{"compound": "iPrOH adsorbed on bare Ru(0001)", "system": "coverage 0.99 per nm², intact", "method": "r2SCAN+rVV10", "remark": "this method missed its lab check", "adsorption energy (negative if bound) [eV]": -1.10}
{"compound": "bare Mo(110) surface", "system": "Cl atom (in AlCl; bonded to Al) of reacted AlCl3 (split into AlCl (on Mo) and 2 × Cl (on Mo)), adsorbed at a surface density of 0.89 × 10¹⁴ per cm²", "method": "r2SCAN ΔSCF on r2SCAN+rVV10 geometries", "remark": "not checked against measurements; other products may be lower", "initial-state component of the Cl 2p3/2 binding energy shift with respect to Cl bound to Al in gaseous AlCl3, vacuum-referenced by adding the adsorbate-free surface's work function [eV]": -0.82}
{"compound": "initially clean monoclinic ZrO2(-111) with 6.8 HBr per nm² adsorbed", "system": "1.33 nm² supercell", "method": "r2SCAN+rVV10", "remark": "a rebuilt layer, which a real surface needn't reach", "shift of the vacuum level from the unmodified surface, relative to the potential deep in the slab [eV]": 1.64}
{"compound": "HfN (hafnium mononitride)", "space_group": "#225", "system": "C randomly substituted for N, N-site fraction 24%, overall site fraction 12.0/100", "method": "DFT-PBEsol", "g(E_F), electronic density of states per atom at the Fermi level [states/(eV atom)]": 0.27}
{"compound": "ZB indium(III) phosphide", "system": "Si_In–Va_In pair, charge -2, Cs symmetry, atom: the defect's Si, with 4 P as neighbours", "method": "DFT (r2SCAN)", "remark": "further local modes may be missing", "Einstein frequency along the stiffest axis (all other atoms fixed) [cm-1]": 364, "Einstein-oscillator wavenumber ν̃_E for one atom vibrating along its second-stiffest axis in an otherwise rigid lattice [cm-1]": 324, "single-atom vibrational frequency in the softest direction with all other atoms frozen [cm-1]": 321}
{"compound": "bare W(110)", "system": "reaction Mo(NtBu)2(NMe2)2 → Mo(NtBu)2(NMe2)* + NMe2* (Mo(NtBu)2(NMe2)2 = bis(tert-butylimido)bis(dimethylamido)molybdenum), 1.48 nm² cell, gas at 10 Pa", "method": "transition-state theory on optB88-vdW//r2SCAN+rVV10", "remark": "r2SCAN+rVV10 missed its lab check on sticking probabilities; a higher saddle may lie on the way; the saddle may be that of another motion", "common logarithm of the net per-site reaction rate in s⁻¹ at 150 °C, competition from other reactions ignored": 4.2, "common logarithm of the net per-site reaction rate in s⁻¹ at 250 °C, competition from other reactions ignored": 4.1, "common logarithm of the net per-site reaction rate in s⁻¹ at 350 °C, competition from other reactions ignored": 4.1, "common logarithm of the net per-site reaction rate in s⁻¹ at 450 °C, competition from other reactions ignored": 4.0}
{"compound": "one W atom on free-standing monolayer 1H-MoS2 with two neighbouring S vacancies in the upper face", "system": "where it lands from above, in a periodic sheet of 79 atoms", "method": "r2SCAN+rVV10", "energy of the highest occupied state referenced to the atom-side vacuum level [eV]": -5.35, "E_LUMO − E_vac (atom side) [eV]": -4.65}
{"compound": "CCHCHC(CH)CHC* dissociation to CCHCHC(C)CHC* + H* at the (111) surface of rhodium", "method": "RPBE//rev-vdW-DF2", "remark": "not checked against measurements", "reaction energy relative to isolated adsorbed species, without coadsorbate interactions [eV]": -0.29}
{"compound": "Si(111) with one Si-Cl bond per outermost atom, of which 5.2 per nm² are converted to Si-F", "system": "recoil ejection of F from the surface, F knocked outward at 0° to the surface normal, starting 0.45 Å below the highest atom, 1 F-Si bond to the substrate, 1.15 nm² supercell at 0 K", "method": "r2SCAN+rVV10 on r2SCAN geometries", "remark": "the same calculation in r2SCAN missed its lab check on differences between elements' cohesive energies", "ΔE for removal of neutral F to infinity (all atoms frozen) [eV]": 5.78}
{"compound": "amorphous Si3N4 with 4.3×10¹⁴ cm⁻² NH2 and 4.3×10¹⁴ cm⁻² NH", "system": "reaction [C2H4S2]H* + MoCl5 → [C2H4S2]MoCl4* + HCl at a full inhibitor layer of 1,2-ethanedithiol (bound by ethanedithiol + NH2* → C2H5S2* + NH3; 3.4 per nm²), in-plane cell area 1.16 nm², pressure of the gas 10 Pa", "method": "transition-state theory on r2SCAN+rVV10", "remark": "not checked against measurements; its edge-sharing tetrahedra may be unusually reactive; one patch of a glass that a learned potential made; the reference layer relaxed to a lower form; the slab has a lower form; with estimated vibrations", "common logarithm of the net per-site reaction rate in s⁻¹ at 250 °C, competition from other reactions ignored": 2.3, "common logarithm of the net per-site reaction rate in s⁻¹ at 400 °C, competition from other reactions ignored": 1.7, "common logarithm of the net per-site reaction rate in s⁻¹ at 550 °C, competition from other reactions ignored": 1.3}
{"compound": "substitutional Sb on Si sites at the (113) twin boundary of C54-TiSi2", "system": "one solute atom per 0.72 nm², substituted for Si lying 1.6 Å from the boundary plane, a and c taken as the shortest and longest axes", "method": "DFT (r2SCAN)", "remark": "not checked against measurements", "E_seg relative to a substitutional site in bulk TiSi2 (negative if bound) [eV]": 0.22}
{"compound": "the gas-phase dissociative electron attachment e⁻ + SiF3Br → SiF2Br + F⁻", "method": "B2GP-PLYP-D3(BJ)//ωB97X-D3(BJ)", "remark": "not checked against measurements", "0 K thermochemical limit for the reaction [eV]": 3.40}
{"compound": "non-crystalline InGaZnO4", "system": "O atom (bonded to 1 In, 1 Ga and 2 Zn; 2.83 Å from the defect) at an O vacancy holding two H (charge +2; as one H on metal and a hydroxyl; the missing O was bonded to 3 In and 1 Zn; nearest metals In at 2.0 Å, In at 2.3 Å, In at 2.4 Å, Zn at 2.4 Å and Zn at 3.0 Å)", "method": "DFT (r2SCAN)", "remark": "not checked against measurements; a learned potential made the glass; without the cell's charged background, about 0.2 eV higher per unit of positive charge; with the core hole its sign may differ", "O 1s binding energy shift in the initial-state approximation, relative to the O mean in the pristine film [eV]": 0.41, "O 1s BE shift (initial state only, same atom, defective minus pristine) [eV]": 0.20}
{"compound": "gas-phase protolysis Rh(acac)(cod) + HCOOH → Rh(HCOO)(cod) + Hacac", "system": "Hacac: acetylacetone (enol), acac: acetylacetonate, cod: 1,5-cyclooctadiene", "method": "ωB97X-D3(BJ)", "R_Rh–O (reacting bond in reactant 1) [Å]": 2.05, "MBO(Rh–O) for the reacting bond in the first reactant": 0.70, "Hirshfeld atomic charge on rhodium in reactant 1 [e]": 0.34, "H–O bond length (reacting bond, second reactant) [Å]": 0.97, "MBO of the reacting H–O bond in reactant 2": 0.95}
{"compound": "gaseous Fe(PF3)", "system": "name: (trifluorophosphine)iron", "method": "ωB97X-D3(BJ)", "remark": "a ground state's spin is unsure", "ZPE correction [eV]": 0.265, "lowest harmonic vibrational frequency [cm-1]": 101, "highest vibrational frequency in the harmonic approximation [cm-1]": 888}
{"compound": "HfZrO4", "space_group": "Pc", "system": "interstitial H, polar orthorhombic phase, Hf and Zr in alternate (001) planes, charge 0, spin 1/2, about C1 symmetry, nucleus: Zr with 7 O at 2.10 to 2.29 Å and 1 H at 2.56 Å, with the most spin", "method": "hybrid DFT (HSE06)", "remark": "hardly checked against measurements for such a metal; this charge is never the stable one; much of the isotropic part may be the PAW potential's error; the isotropic part is numerically unsure by about 3 MHz; the orbital term is left out, and may be large; the isotropic part lacks core polarization", "smallest-magnitude principal value of the ⁹¹Zr hyperfine tensor [MHz]": 12.1, "A(⁹¹Zr) principal value (middle in magnitude) [MHz]": 62.2, "zirconium-91 principal hyperfine coupling (largest in magnitude) [MHz]": 65.6}